{"compound": "perovskite KTaO₃ with 4 K replaced by Na in a supercell of 8 formula units", "system": "one quasi-random cell, stress-free, space group Pmm2", "method": "r2SCAN+rVV10", "remark": "not checked against measurements; functionals give different space groups", "share of O in the valence band edge": 1, "share of Ta in the conduction band edge": 0.95}
{"compound": "isolated Y atom on free-standing monolayer h-BN with a 55-77 Stone-Wales defect", "system": "where the adatom comes to rest after approaching the upper face", "method": "r2SCAN+rVV10", "remark": "the atom heals the defect", "Bader charge of Y [e]": 1.05, "Hirshfeld moment of Y [μB]": 0.86, "net spin moment [μB]": 1, "shortest Y-N distance [Å]": 2.39, "shortest Y-B distance [Å]": 2.40}
{"compound": "wurtzite CdS (P6₃mc) in which Al replaces 6.25% of the Cd atoms, a dopant density of 1.2×10²¹ cm⁻³", "system": "ordered neutral dopants, r2SCAN+rVV10 lattice parameters of the pristine host, spin-orbit coupling neglected", "method": "TASK on r2SCAN geometries", "remark": "the same calculation in HSE06 missed its lab check; the Fermi level is uncertain", "Fermi level above the valence band edge [eV]": 3.834, "rise of the absorption edge [eV]": 1.158}
{"compound": "Si-C bond rupture in the SiF₃-CH₂NH₂ model cluster by HF(aq), representing a pristine or plasma-processed low-k film", "system": "plus 3 explicit H2O, etchant conc. 1 M, proceeding associatively", "method": "ωB97M-V/C-PCM//B3LYP-D4", "remark": "this method missed its lab check", "Gibbs energy of the product complex relative to the separated reactants (25 °C) [kJ/mol]": -175.2}
{"compound": "single Cr adatom on suspended single-layer 1H-MoS₂ containing one S vacancy in its upper face, at 2% biaxial tension", "method": "r2SCAN+rVV10", "remark": "this method missed its lab check", "binding energy (at its deepest site, against the free atom, positive if bound) [eV]": 3.07, "energy relative to bulk Cr (at its deepest site) [eV]": 0.68, "energy relative to an adatom on the pristine sheet (at its deepest site) [eV]": -1.56}
{"compound": "Bi-substituted ZnO (P63mc, Zn-site dopant fraction 2.78%, dopant concentration 1.2×10²¹ cm⁻³)", "system": "without spin-orbit coupling, periodic arrangement of neutral dopant atoms, undoped bulk r2SCAN cell dimensions", "method": "r2SCAN meta-GGA", "remark": "not checked against measurements", "shift on doping of the lowest level into which the conduction band edge splits [eV]": -1.537, "spectral weight of the lowest level into which the conduction band edge splits [%]": 23, "shift on doping of the second-lowest level into which the conduction band edge splits [eV]": 0.362, "spectral weight of the second-lowest level into which the conduction band edge splits [%]": 73}
{"compound": "a-SiOₓ (x = 1.75, Si₄₀O₇₀ model)", "system": "one He atom, site of lowest insertion energy in one supercell, nearest atom of the unperturbed glass 3.16 Å from its center, tightest contact He–O 3.15 Å", "method": "r2SCAN+rVV10", "remark": "not checked against measurements; the glass is a bond-switching model", "solution energy (from the free gas, negative if bound) [eV]": -0.04, "zero-point correction to the solution energy [eV]": 0.01}
{"compound": "isolated S adatom on the clean, Ti-terminated TiN(111) surface", "method": "r2SCAN+rVV10", "remark": "this method missed its lab check on barriers; the program warned about an electronic state; the slab's magnetism may be an artefact", "hopping diffusion barrier in the easiest direction [eV]": 0.280}
{"compound": "α-Al₂O₃", "space_group": "R-3c", "system": "pair made of a zirconium-for-aluminum substitution and a calcium-for-aluminum substitution, charge +2, spin 1, about C1 symmetry, nucleus: Al with 6 O at 1.80 to 2.19 Å, 2.19 Å from the atom with the most spin", "method": "r2SCAN on HSE06 geometries", "remark": "the isotropic part lacks core polarization", "isotropic ²⁷Al hyperfine coupling a [MHz]": -8.82, "axial ²⁷Al hyperfine coupling b (A∥ = a + 2b) [MHz]": 0.19}
{"compound": "clean β-Si₃N₄(0001) surface", "system": "F atom (bonded to C; F-C 1.30 Å; one of 2 alike) of intact adsorbed hexafluorobutadiene, at a coverage of 0.67/nm²", "method": "r2SCAN on r2SCAN+rVV10 geometries", "remark": "the surface is metastable, as it has a lower form; at best metastable, as a reacted form is lower", "Bader charge of F (ground state) [e]": -0.63, "range of the initial-state F 1s shifts over the like atoms (highest less lowest) [eV]": 0.06}
{"compound": "amorphous InGaZnO_x (In/Ga/Zn molar ratio 4/1/1)", "system": "O atom (bonded to 2 In and 2 Ga at 1.84 to 2.48 Å), defect-free, melt-quenched sample 7", "method": "HSE06 on r2SCAN geometries", "remark": "such values missed their lab check; a learned potential made the glass", "quadrupole coupling C_Q of ¹⁷O [MHz]": -3.89}
{"compound": "P-doped 2H-MoS₂ (P63/mmc) with 1.56% of S sites substituted (5.8×10²⁰ cm⁻³)", "system": "layered bulk crystal, periodic neutral dopants, pristine r2SCAN+rVV10 cell, no SOC", "method": "TASK on r2SCAN+rVV10 geometries", "remark": "not checked against measurements", "dopant scattering potential for holes (rms matrix element times cell volume, between states 0.57 Å⁻¹ apart and 0.48 eV from the band edge) [eV Å³]": 120}
{"compound": "Ge–Sn bond oxidation in GeF₃-SnH₃ (GeSn model cluster) by aqueous HO₂⁻", "system": "with 3 extra water molecules treated explicitly, 1 mol L⁻¹ etchant, oxidation via a multistep mechanism", "method": "PBE0-D3(BJ)/SMD//B3LYP-D4", "remark": "this method missed its lab check; no saddle was found, so a constrained structure stands in for it; in ωB97M-V/SMD it lies below a neighboring minimum, so is no barrier from that side", "Gibbs energy of the first transition state relative to the separated reactants (Ge-O forms, 25 °C) [kJ/mol]": 57.5}
{"compound": "α-quartz SiO₂", "space_group": "P3₂21", "system": "pair made of a copper interstitial and a zirconium-for-silicon substitution, charge +2, spin 1/2, about C1 symmetry, nucleus: Zr with 4 O at 1.88 to 2.06 Å, part of the defect, 3.0 Å from the atom with the most spin", "method": "r2SCAN on HSE06 geometries", "net spin on the atom (in its Voronoi cell) [electrons]": -0.004}
{"compound": "the gas-phase ligand exchange TiH3I + SiH4 → TiH4 + SiH3I", "method": "transition-state theory with Eckart tunneling on CCSD(T)//ωB97X-D3(BJ)", "remark": "not checked against measurements; its basis overbinds saddles with such heavy atoms, so the barrier is probably too low", "log10 of the rate constant in cm³ molecule⁻¹ s⁻¹ (100 °C, high-pressure limit)": -28.5, "log10 of the rate constant in cm³ molecule⁻¹ s⁻¹ (200 °C, high-pressure limit)": -24.4, "log10 of the rate constant in cm³ molecule⁻¹ s⁻¹ (300 °C, high-pressure limit)": -21.8, "log10 of the rate constant in cm³ molecule⁻¹ s⁻¹ (400 °C, high-pressure limit)": -19.9}
{"compound": "amorphous Ga2O3", "system": "O vacancy holding one H (charge +1)", "method": "r2SCAN meta-GGA", "remark": "not checked against measurements; a learned potential made the glass; without the cell's charged background, about 0.2 eV higher per unit of positive charge; with the core hole its sign may differ; some sites include a lasting rearrangement of the glass", "initial-state O 1s binding-energy shift (averaged over the O within 4 Å of the defect, relative to the same atoms without it, mean over 24 sites) [eV]": 0.15, "initial-state O 1s binding-energy shift (averaged over the O within 4 Å of the defect, relative to the same atoms without it, lowest of 24 sites) [eV]": -0.06, "initial-state O 1s binding-energy shift (averaged over the O within 4 Å of the defect, relative to the same atoms without it, highest of 24 sites) [eV]": 0.30}
{"compound": "vacant O site near the boundary between non-crystalline Al₂O₃ and non-crystalline SiO₂", "system": "distance from interface 2 into the amorphous Al₂O₃: 1.2 Å", "method": "HISS", "remark": "one site in one model; the glass itself may hold the carrier; the same calculation in HSE06 missed its lab check", "transition level above valence band of amorphous Al2O3 (-1/-2) [eV]": 6.24}
{"compound": "diamond (C)", "system": "pair made of the carbon self-interstitial and germanium on a lattice site, charge +1, spin 1/2, about C1 symmetry, nucleus: Ge with 4 C at 1.78 to 1.82 Å, part of the defect, 2.38 Å from the atom with the most spin", "method": "HSE06 hybrid DFT", "quadrupole coupling eQVzz/h of ⁷³Ge [MHz]": -28.4, "field-gradient asymmetry η": 0.13, "net spin on the atom (in its Voronoi cell) [electrons]": 0.009, "net s spin on the atom (in its PAW sphere) [electrons]": -0.001, "net p spin on the atom (in its PAW sphere) [electrons]": -0.011, "net d spin on the atom (in its PAW sphere) [electrons]": 0.020}
{"compound": "the reaction Si3H8* → SiH3SiH2* + SiH3* on Si-terminated PtSi(011) (axes b < a < c) precovered with 6.3 Cl per nm²", "system": "1.58 nm² cell", "method": "harmonic transition-state theory on RPBE//rev-vdW-DF2", "remark": "the surface itself rearranges", "log10 of the backward rate constant in s⁻¹ (300 °C, per site at unit coverages)": 0.0}
{"compound": "amorphous InGaZnO_x (In/Ga/Zn molar ratio 1/3/2)", "system": "O atom (bonded to 1 In, 2 Ga and 1 Zn; 2.63 Å from the defect) at an O vacancy (charge 0; the missing O was bonded to 1 In, 1 Ga and 2 Zn; nearest metals In at 1.5 Å, Zn at 1.8 Å, Ga at 2.0 Å, Zn at 2.5 Å and Ga at 3.6 Å)", "method": "LAK on r2SCAN geometries", "remark": "such values missed their lab check; a learned potential made the glass", "quadrupole coupling C_Q of ¹⁷O [MHz]": -2.75}
{"compound": "gas-phase ion-pair formation e⁻ + GaF3(NCMe) → GaF3⁻ + MeCN⁺ + e⁻", "system": "NCMe: acetonitrile", "method": "CCSD(T)//ωB97X-D3(BJ)", "remark": "not checked against measurements", "thermochemical threshold energy at 0 K [eV]": 11.55}
{"compound": "gaseous SiHFBrI", "system": "name: bromofluoroiodosilane", "method": "G0W0@ωB97X-D3(BJ)//ωB97X-D3(BJ)", "binding energy of occupied level 1 (counted from the highest, with levels of like energy grouped) [eV]": 10.5, "binding energy of occupied level 2 (counted from the highest, with levels of like energy grouped) [eV]": 11.4, "binding energy of occupied level 3 (counted from the highest, with levels of like energy grouped) [eV]": 11.7, "binding energy of occupied level 4 (counted from the highest, with levels of like energy grouped) [eV]": 12.7, "binding energy of occupied level 5 (counted from the highest, with levels of like energy grouped) [eV]": 13.5, "binding energy of occupied level 6 (counted from the highest, with levels of like energy grouped) [eV]": 16.1}
{"compound": "Ge on Si's site near the interface of pseudomorphic Si0.75Ge0.25 on Si(001)", "system": "Δz = 7.5 Å into Si from interface 1, site with coordination 4 (all Si)", "method": "HSE06 hybrid DFT", "remark": "one site in one model; shallow levels aren't counted", "stable charge across the gap of Si0.75Ge0.25 [e]": 0.00}
{"compound": "O-covered Nb(110) at a coverage of 4.3 O atoms/nm², starting from the clean surface", "system": "reaction O(g) → O(surface), 0.92 nm² supercell", "method": "RPBE//r2SCAN+rVV10", "remark": "r2SCAN+rVV10 missed its lab check", "mean reaction energy (from zero up to this coverage) [eV]": -7.40}
{"compound": "cubic InAs", "space_group": "F-43m", "system": "cobalt interstitial", "method": "r2SCAN+rVV10", "Bader charge of the Co atom (defect charge +2) [e]": 0.53, "Bader charge of the Co atom (defect charge +1) [e]": 0.33}
{"compound": "splitting of surface-bound HI into hydrogen and iodine adatoms on the (0001) face of ruthenium already carrying 6.9 CH₃ per square nanometer", "system": "supercell area of 1.02 nm²", "method": "RPBE//rev-vdW-DF2", "remark": "the saddle has no imaginary mode on a rigid slab; any barrier to entering the layer is left out; the saddle is mainly another motion than the bond's breaking", "energy of the transition state relative to the gas-phase reactant [eV]": 0.81}
{"compound": "reaction Si(NH₂)(NHSiH₃)₃ + H₃PO₄ → NH₃ + Si(NHSiH₃)₃(OP(O)(OH)₂) in water", "system": "undissociated species, c = 1 mol/L, pure H2O as implicit solvent only", "method": "ωB97M-V/SMD//B3LYP-D4", "remark": "checked against only a few measurements", "Gibbs energy of reaction at 25 °C [kJ/mol]": -46.8, "electronic energy of reaction [kJ/mol]": -61.5}
{"compound": "gaseous P(NMe2)2", "system": "name: bis(dimethylamido)phosphorus", "method": "G0W0@ωB97X-D3(BJ)//ωB97X-D3(BJ)", "remark": "not checked against measurements", "binding energy of occupied level 13 (counted from the highest, with levels of like energy grouped) [eV]": 15.5, "binding energy of occupied level 14 (counted from the highest, with levels of like energy grouped) [eV]": 15.8, "binding energy of occupied level 15 (counted from the highest, with levels of like energy grouped) [eV]": 16.3, "binding energy of occupied level 16 (counted from the highest, with levels of like energy grouped) [eV]": 17.9, "binding energy of occupied level 17 (counted from the highest, with levels of like energy grouped) [eV]": 20.4, "binding energy of occupied level 18 (counted from the highest, with levels of like energy grouped) [eV]": 21.7}
{"compound": "amorphous In-Zn oxide (In:Zn = 2:1)", "system": "O atom (neighbours In at 2.06 Å (which has 6 O), In at 2.10 Å (5 O), In at 2.15 Å (6 O)), defect-free, quenched sample 1, 1 eV broadening, energy scale calibrated to ZnO's measured peak", "method": "r2SCAN with a full core hole", "remark": "not checked against measurements; a learned potential made the glass", "peak cross-section of the O K-edge absorption (1st of 3 peaks) [Mb]": 1.00, "peak cross-section of the O K-edge absorption (2nd of 3 peaks) [Mb]": 0.64, "peak cross-section of the O K-edge absorption (3rd of 3 peaks) [Mb]": 0.66}
{"compound": "amorphous InGaZnO_x (In/Ga/Zn molar ratio 1/3/6)", "system": "O atom (bonded to 2 Ga and 2 Zn; 2.53 Å from the defect) at an O vacancy (charge +2; the missing O was bonded to 1 Ga and 2 Zn; nearest metals Zn at 1.8 Å, Ga at 2.4 Å, Zn at 2.5 Å, Zn at 2.7 Å and Ga at 2.8 Å)", "method": "LAK on r2SCAN geometries", "remark": "such values missed their lab check; a learned potential made the glass; includes a lasting rearrangement of the glass", "quadrupole coupling C_Q of ¹⁷O [MHz]": 2.32}
{"compound": "gaseous B(SH)3", "system": "name: tris(sulfanyl)borane", "method": "G0W0@ωB97X-D3(BJ)//ωB97X-D3(BJ)", "remark": "not checked against measurements", "binding energy of occupied level 7 (counted from the highest, with levels of like energy grouped) [eV]": 22.7, "binding energy of occupied level 8 (counted from the highest, with levels of like energy grouped) [eV]": 24.5}
{"compound": "baddeleyite-type HfO₂", "system": "pair made of a lithium interstitial and an indium-for-hafnium substitution, net charge 0 e", "method": "r2SCAN meta-GGA", "Bader charge of O (one atom 3.2 Å from the defect's centre) [e]": -1.34, "Bader charge of Hf (mean over 2 atoms 3.4 Å from the defect's centre) [e]": 2.64, "Bader charge of O (one atom 3.6 Å from the defect's centre) [e]": -1.36, "Bader charge of Hf (one atom 3.7 Å from the defect's centre) [e]": 2.62, "Bader charge of O (one atom 5.4 Å from the defect's centre) [e]": -1.35, "Bader charge of O (one atom 5.7 Å from the defect's centre) [e]": -1.35}